DFT results

Within r²SCAN+rVV10, HfO2 with the tetragonal P42/nmc structure (coherent with the (111) plane of the polar phase at -3% biaxial strain, in its own most stable orientation) (remark: this method missed its lab check; the tetragonal cell is distorted, and is tetragonal only on average) is found to have a mean strain-clamped static permittivity, electronic plus ionic of 20.3, a static ε^S33 in the film frame, fourfold axis at ~55° to the film normal of 11.9, an ε_min^S (static, smallest principal value) of 11.7, an ε2^S (static, ε1^S ≤ ε2^S ≤ ε3^S, principal values) of 16.2 and a largest principal static dielectric constant at fixed strain of 33.0. m-Hf0.5Zr0.5O2 (P21/c) (on a (001) polar-phase template at +1% epitaxial strain, in its own energetically favored orientation, one Hf16Zr16O64 quasirandom configuration) was studied in LDA (remark: not checked against measurements), where its mean strain-clamped static permittivity, electronic plus ionic equals 19.1, its static εzz at fixed strain, z along the film normal, the long axis along z and the twofold axis normal to z equals 15.5, its orientationally averaged ε∞ equals 5.17, its ε_min^S (static, smallest principal value) equals 15.3, its ε2^S (static, ε1^S ≤ ε2^S ≤ ε3^S, principal values) equals 20.3 and its largest principal static dielectric constant at fixed strain equals 21.6. Within PBEsol, the tetragonal P42/nmc phase of HfO2 with La (6.25% of cation sites) and Gd (6.25% of cation sites), charge-balanced by vacancies on 3.12% of the O sublattice (cell and ions relaxed to zero stress, single Hf28La2Gd2O62 SQS cell) (remark: the same calculation in r2SCAN+rVV10 missed its lab check; the tetragonal cell is distorted, and is tetragonal only on average) is found to have a mean strain-clamped static permittivity, electronic plus ionic of 35.3, an ε_min^S (static, smallest principal value) of 24.8, an ε2^S (static, ε1^S ≤ ε2^S ≤ ε3^S, principal values) of 39.3 and a largest principal static dielectric constant at fixed strain of 41.9. the polar Pca2₁ phase of HfO2 with 3.12 cat.% Gd and F on 1.56% of anion sites (cell and ions relaxed to zero stress, single Hf31GdO63F SQS cell) was studied in LDA, where its mean strain-clamped static permittivity, electronic plus ionic equals 21.0, its ε11^S (static, a = long axis) equals 18.9, its static dielectric constant along b at fixed strain equals 23.1 and its εcc(0) at fixed strain, c being the polar axis equals 21.0. Within PBEsol, polar orthorhombic (Pca21) HfO2 with Y on 6.25% of the cation sites and Ta on 6.25% of the cation sites ((001) film at +2% biaxial strain, one quasi-random Hf28Y2Ta2O64 cell) (remark: not checked against measurements) is found to have a mean strain-clamped static permittivity, electronic plus ionic of 25.8, a through-thickness static dielectric constant at fixed strain of 25.3, an orientationally averaged ε∞ of 5.15, an ε11^S (static, a = long axis) of 22.0, a static dielectric constant along b at fixed strain of 30.2 and an εcc(0) at fixed strain, c being the polar axis of 25.3. Within PBEsol, barium-doped HfO2 in the polar Pca2_1 phase, Ba on 3.12% of cation sites with compensating V_O on 1.56% of O sites ((111) thin film under -3% biaxial strain, one quasirandom Hf31BaO63 supercell) (remark: not checked against measurements) is found to have a mean strain-clamped static permittivity, electronic plus ionic of 21.5, a through-thickness static dielectric constant at fixed strain of 23.7, an orientationally averaged ε∞ of 5.15, an ε11^S (static, a = long axis) of 19.0, a static dielectric constant along b at fixed strain of 22.0 and an εcc(0) at fixed strain, c being the polar axis of 23.6. (Al, Ta) co-doped SrTiO3 perovskite (1 Al and 1 Ta on Ti sites per 4 f.u.) (lowest arrangement found, stress-free, space group P4/m, pseudocubic axes a ≤ b ≤ c, single domain at 0 K and fixed strain) was studied in r²SCAN+rVV10 with PBEsol's Born charges and ε∞ (remark: this method missed its lab check; functionals disagree over twofold along one direction; omits the quantum motion that keeps real SrTiO3 non-polar), where its isotropic average of the static dielectric tensor equals 99.1, its static κ along the a axis equals 60.9, its zero-frequency dielectric constant for E ∥ b equals 60.9 and its static relative permittivity along the c axis equals 176. Within r2SCAN, the P21/c monoclinic phase of HfO2 with Sr dopants at 3.12% of cation sites and charge-neutralizing O vacancies at 1.56% of sites (on a (001) polar-phase template at +1% epitaxial strain, in its own energetically favored orientation, one Hf31SrO63 quasirandom configuration) (remark: not checked against measurements) is found to have a mean strain-clamped static permittivity, electronic plus ionic of 18.6, a static εzz at fixed strain, z along the film normal, the long axis along z and the twofold axis normal to z of 15.8, an orientationally averaged ε∞ of 4.52, an ε_min^S (static, smallest principal value) of 15.5, an ε2^S (static, ε1^S ≤ ε2^S ≤ ε3^S, principal values) of 19.8 and a largest principal static dielectric constant at fixed strain of 20.5. Within r²SCAN+rVV10 with PBEsol's Born charges and ε∞, perovskite SrTiO3 with 1 In for Ti and 1 Ta for Ti in 8 formula units (lowest arrangement found, stress-free, space group P1, pseudocubic axes a ≤ b ≤ c, single domain at 0 K and fixed strain) (remark: this method missed its lab check; a very soft mode makes the permittivity uncertain along one axis; functionals give different space groups; the cell is polar, so this may be a frozen ferroelectric's response; omits the quantum motion that keeps real SrTiO3 non-polar) is found to have an isotropic average of the static dielectric tensor of 173, a static κ along the a axis of 253, a zero-frequency dielectric constant for E ∥ b of 207 and a static relative permittivity along the c axis of 60.2. the P21/c monoclinic phase of HfO2 with Gd dopants at 6.25% of cation sites and charge-neutralizing O vacancies at 1.56% of sites (on a (001) polar-phase template at +1% epitaxial strain, in its own energetically favored orientation, one Hf30Gd2O63 quasirandom configuration) was studied in LDA (remark: not checked against measurements), where its mean strain-clamped static permittivity, electronic plus ionic equals 17.7, its static εzz at fixed strain, z along the film normal, the long axis along z and the twofold axis normal to z equals 14.9, its orientationally averaged ε∞ equals 4.93, its ε_min^S (static, smallest principal value) equals 14.6, its ε2^S (static, ε1^S ≤ ε2^S ≤ ε3^S, principal values) equals 18.9 and its largest principal static dielectric constant at fixed strain equals 19.6. Within PBEsol, (Be, Ta) co-doped rutile TiO2 with 1 Be and 2 Ta on Ti sites in 8 formula units (energetically preferred among the configurations studied, no residual stress, space group No. 8 (Cm), a ≤ b (ideal rutile host axes), monodomain at 0 K with strain held fixed) (remark: the same calculation in r2SCAN+rVV10 missed its lab check; the rutile cell is partly reconstructed; the cell is polar, so this may be a frozen ferroelectric's response; undoped rutile TiO2 comes out much too soft) is found to have an isotropic average of the static dielectric tensor of 71.3, a static κ along the a axis of 53.3, a zero-frequency dielectric constant for E ∥ b of 101 and a static relative permittivity along the c axis of 59.0. Within r2SCAN, O-deficient monoclinic HfO2 (P21/c) with 3.12% of O sites vacant and uncompensated (Hf32O62 cell, energetically most favorable orientation of this phase when held to the polar phase's (001) plane at 0% equibiaxial strain) (remark: not checked against measurements) is found to have a mean strain-clamped static permittivity, electronic plus ionic of 17.9, a static εzz at fixed strain, z along the film normal, the long axis along z and the twofold axis normal to z of 15.0, an orientationally averaged ε∞ of 5.01, an ε_min^S (static, smallest principal value) of 14.7, an ε2^S (static, ε1^S ≤ ε2^S ≤ ε3^S, principal values) of 19.3 and a largest principal static dielectric constant at fixed strain of 19.8. Within PBEsol, the P21/c monoclinic phase of Hf0.5Zr0.5O2 with Ga dopants at 6.25% of cation sites and charge-neutralizing O vacancies at 1.56% of sites (on a (001) polar-phase template at -3% epitaxial strain, in its own energetically favored orientation, one Hf15Zr15Ga2O63 quasirandom configuration) (remark: not checked against measurements) is found to have a mean strain-clamped static permittivity, electronic plus ionic of 18.4, a static εzz at fixed strain, z along the film normal, the long axis along z and the twofold axis normal to z of 16.0, an orientationally averaged ε∞ of 5.12, an ε_min^S (static, smallest principal value) of 15.6, an ε2^S (static, ε1^S ≤ ε2^S ≤ ε3^S, principal values) of 19.1 and a largest principal static dielectric constant at fixed strain of 20.5. ZrO2 with the monoclinic P21/c structure and dual cation substitution by Al (12.5%) and Ta (12.5%) (cell and ions relaxed to zero stress, single Zr24Al4Ta4O64 SQS cell) was studied in LDA, where its mean strain-clamped static permittivity, electronic plus ionic equals 19.9, its ε_min^S (static, smallest principal value) equals 16.5, its ε2^S (static, ε1^S ≤ ε2^S ≤ ε3^S, principal values) equals 20.8 and its largest principal static dielectric constant at fixed strain equals 22.3. Within r²SCAN+rVV10 with PBEsol's Born charges and ε∞, TiO2 in the rutile structure with Y on 2 of the Ti sites and 1 O site left vacant in 8 formula units (single-domain (110) thin film coherent with MoO2, at 0 K and constant strain, energetically preferred among sampled configurations, P1 structure, axes a ≤ b of the rutile parent cell) (remark: this method missed its lab check; the rutile cell is partly reconstructed; functionals give different space groups; for one orientation of the dopants; undoped rutile TiO2 comes out much too soft) is found to have an isotropic average of the static dielectric tensor of 21.9, a static dielectric constant εs normal to the film plane of 12.5, a static κ along the a axis of 21.6, a zero-frequency dielectric constant for E ∥ b of 17.5 and a static relative permittivity along the c axis of 26.5. Within r²SCAN+rVV10, tetragonal P42/nmc HfO2 with Al and Nb substituting 6.25% and 6.25% of the cations, respectively (cell and ions relaxed to zero stress, single Hf28Al2Nb2O64 SQS cell) (remark: this method missed its lab check; the tetragonal cell is distorted, and is tetragonal only on average; the cell is held, and may deform if free) is found to have a mean strain-clamped static permittivity, electronic plus ionic of 27.0, an ε_min^S (static, smallest principal value) of 16.5, an ε2^S (static, ε1^S ≤ ε2^S ≤ ε3^S, principal values) of 29.2 and a largest principal static dielectric constant at fixed strain of 35.4. Within HSE06, sub-stoichiometric tetragonal HfO2 (P42/nmc) with 1.56% uncompensated vacancies on O sites (fully relaxed Hf32O63 supercell) (remark: the same calculation in r2SCAN+rVV10 missed its lab check; functionals disagree widely) is found to have a mean strain-clamped static permittivity, electronic plus ionic of 77.5, an ε_min^S (static, smallest principal value) of 17.2, an ε2^S (static, ε1^S ≤ ε2^S ≤ ε3^S, principal values) of 105.8 and a largest principal static dielectric constant at fixed strain of 109.6. Within PBEsol, the tetragonal (P42/nmc) phase of HfO2 doped with Er on 12.5% of cation sites, with 3.12% of the O sites vacant for charge compensation (cell and ions relaxed to zero stress, single Hf28Er4O62 SQS cell) (remark: the same calculation in r2SCAN+rVV10 missed its lab check; the tetragonal cell is distorted, and is tetragonal only on average) is found to have a mean strain-clamped static permittivity, electronic plus ionic of 29.9, an ε_min^S (static, smallest principal value) of 28.1, an ε2^S (static, ε1^S ≤ ε2^S ≤ ε3^S, principal values) of 30.1 and a largest principal static dielectric constant at fixed strain of 31.6. monoclinic (P21/c) ZrO2 with Si on 6.25% of the cation sites (clamped to the polar phase's (001) plane at -3% biaxial strain, in its own lowest orientation, one quasi-random Zr30Si2O64 cell) was studied in r2SCAN (remark: not checked against measurements), where its mean strain-clamped static permittivity, electronic plus ionic equals 18.9, its static εzz at fixed strain, z along the film normal, the long axis along z and the twofold axis normal to z equals 16.2, its orientationally averaged ε∞ equals 4.78, its ε_min^S (static, smallest principal value) equals 15.6, its ε2^S (static, ε1^S ≤ ε2^S ≤ ε3^S, principal values) equals 20.1 and its largest principal static dielectric constant at fixed strain equals 21.0. Sn-doped monoclinic HfO2 (P21/c) with 37.5% of cation sites substituted (cell and ions relaxed to zero stress, single Hf20Sn12O64 SQS cell) was studied in LDA (remark: the monoclinic phase is strongly distorted), where its mean strain-clamped static permittivity, electronic plus ionic equals 19.2, its ε_min^S (static, smallest principal value) equals 14.2, its ε2^S (static, ε1^S ≤ ε2^S ≤ ε3^S, principal values) equals 18.6 and its largest principal static dielectric constant at fixed strain equals 24.8. Within LDA, monoclinic (P21/c) ZrO2 with C on 12.5% of the cation sites (stress-free, one quasi-random Zr28C4O64 cell) is found to have a mean strain-clamped static permittivity, electronic plus ionic of 16.5, an ε_min^S (static, smallest principal value) of 15.6, an ε2^S (static, ε1^S ≤ ε2^S ≤ ε3^S, principal values) of 16.3 and a largest principal static dielectric constant at fixed strain of 17.6. Within PBEsol, tetragonal (P42/nmc) Hf0.5Zr0.5O2 with Lu on 18.8% of the cation sites and compensating vacancies on 4.69% of the O sites (stress-free, one quasi-random Hf13Zr13Lu6O61 cell) (remark: the same calculation in r2SCAN+rVV10 missed its lab check; the tetragonal cell is distorted, and is tetragonal only on average; nearer to cubic than to tetragonal) is found to have a mean strain-clamped static permittivity, electronic plus ionic of 33.6, an ε_min^S (static, smallest principal value) of 29.5, an ε2^S (static, ε1^S ≤ ε2^S ≤ ε3^S, principal values) of 31.1 and a largest principal static dielectric constant at fixed strain of 40.2. Within HSE06, monoclinic (P21/c) HfO2 with Mg on 9.38% of the cation sites and compensating vacancies on 4.69% of the O sites (stress-free, one quasi-random Hf29Mg3O61 cell) is found to have a mean strain-clamped static permittivity, electronic plus ionic of 16.0, an ε_min^S (static, smallest principal value) of 14.1, an ε2^S (static, ε1^S ≤ ε2^S ≤ ε3^S, principal values) of 16.6 and a largest principal static dielectric constant at fixed strain of 17.2. Within r2SCAN, neodymium-doped ZrO2 in the polar Pca2_1 phase, Nd on 6.25% of cation sites with compensating V_O on 1.56% of O sites ((111) thin film under 0% biaxial strain, one quasirandom Zr30Nd2O63 supercell) (remark: not checked against measurements) is found to have a mean strain-clamped static permittivity, electronic plus ionic of 26.8, a through-thickness static dielectric constant at fixed strain of 26.7, an orientationally averaged ε∞ of 4.98, an ε11^S (static, a = long axis) of 22.3, a static dielectric constant along b at fixed strain of 28.3 and an εcc(0) at fixed strain, c being the polar axis of 29.7. tetragonal (P42/nmc) ZrO2 with In on 12.5% of the cation sites and compensating vacancies on 3.12% of the O sites (stress-free, one quasi-random Zr28In4O62 cell) was studied in r²SCAN+rVV10 (remark: this method missed its lab check), where its mean strain-clamped static permittivity, electronic plus ionic equals 43.9, its ε_min^S (static, smallest principal value) equals 20.5, its ε2^S (static, ε1^S ≤ ε2^S ≤ ε3^S, principal values) equals 49.4 and its largest principal static dielectric constant at fixed strain equals 61.6. Within LDA, rock-salt MgO with 2 Be for Mg in 16 formula units (one quasi-random cell, (111) film at -2% biaxial strain, space group P1, pseudocubic axes a ≤ b ≤ c, single domain at 0 K and fixed strain) (remark: the same calculation in r2SCAN+rVV10 missed its lab check; r2SCAN+rVV10 misses the rise in permittivity seen in real (Be,Mg)O films) is found to have an isotropic average of the static dielectric tensor of 9.92, a static dielectric constant εs normal to the film plane of 9.54, a static κ along the a axis of 10.5, a zero-frequency dielectric constant for E ∥ b of 9.52 and a static relative permittivity along the c axis of 9.70. polar orthorhombic (Pca21) ZrO2 with La on 12.5% of the cation sites, Ti on 6.25% of the cation sites and compensating vacancies on 3.12% of the O sites (stress-free, one quasi-random Zr26La4Ti2O62 cell) was studied in HSE06 (remark: the polar phase is strongly distorted; linear only in small fields), where its mean strain-clamped static permittivity, electronic plus ionic equals 37.7, its ε11^S (static, a = long axis) equals 25.0, its static dielectric constant along b at fixed strain equals 36.8 and its εcc(0) at fixed strain, c being the polar axis equals 51.4. Within r²SCAN+rVV10, the tetragonal (P42/nmc) phase of ZrO2 doped with Y on 6.25% of cation sites, with 1.56% of the O sites vacant for charge compensation (on a (001) polar-phase template at +1% epitaxial strain, in its own energetically favored orientation, one Zr30Y2O63 quasirandom configuration) (remark: this method missed its lab check) is found to have a mean strain-clamped static permittivity, electronic plus ionic of 57.6, an ε⊥ at constant strain (4-fold axis in-plane) of 73.3, an ε_min^S (static, smallest principal value) of 19.8, an ε2^S (static, ε1^S ≤ ε2^S ≤ ε3^S, principal values) of 65.5 and a largest principal static dielectric constant at fixed strain of 87.6. Within LDA, tetragonal (P42/nmc) ZrO2 with Ce on 12.5% of the cation sites (clamped to the polar phase's (001) plane at -2% biaxial strain, in its own lowest orientation, one quasi-random Zr28Ce4O64 cell) (remark: the same calculation in r2SCAN+rVV10 missed its lab check) is found to have a mean strain-clamped static permittivity, electronic plus ionic of 35.9, a zero-frequency relative permittivity along the film normal at constant strain, with the tetrad axis parallel to the normal of 23.5, an ε_min^S (static, smallest principal value) of 23.5, an ε2^S (static, ε1^S ≤ ε2^S ≤ ε3^S, principal values) of 40.3 and a largest principal static dielectric constant at fixed strain of 44.0. Within r²SCAN+rVV10, polar orthorhombic (Pca21) HfO2 with In on 12.5% of the cation sites and Nb on 12.5% of the cation sites (stress-free, one quasi-random Hf24In4Nb4O64 cell) is found to have a mean strain-clamped static permittivity, electronic plus ionic of 22.9, an ε11^S (static, a = long axis) of 20.4, a static dielectric constant along b at fixed strain of 24.7 and an εcc(0) at fixed strain, c being the polar axis of 23.7. polar orthorhombic (Pca21) HfO2 with In on 6.25% of the cation sites and compensating vacancies on 1.56% of the O sites ((111) film at +2% biaxial strain, one quasi-random Hf30In2O63 cell) was studied in r²SCAN+rVV10 (remark: not checked against measurements), where its mean strain-clamped static permittivity, electronic plus ionic equals 23.1, its through-thickness static dielectric constant at fixed strain equals 21.1, its orientationally averaged ε∞ equals 4.68, its ε11^S (static, a = long axis) equals 19.6, its static dielectric constant along b at fixed strain equals 24.7 and its εcc(0) at fixed strain, c being the polar axis equals 24.8. polar orthorhombic (Pca21) HfO2 with La on 6.25% of the cation sites and Ta on 6.25% of the cation sites ((001) thin film under -2% biaxial strain, one quasirandom Hf28La2Ta2O64 supercell) was studied in r²SCAN+rVV10 (remark: not checked against measurements), where its mean strain-clamped static permittivity, electronic plus ionic equals 21.4, its through-thickness static dielectric constant at fixed strain equals 22.6, its orientationally averaged ε∞ equals 4.81, its ε11^S (static, a = long axis) equals 18.8, its static dielectric constant along b at fixed strain equals 22.7 and its εcc(0) at fixed strain, c being the polar axis equals 22.6.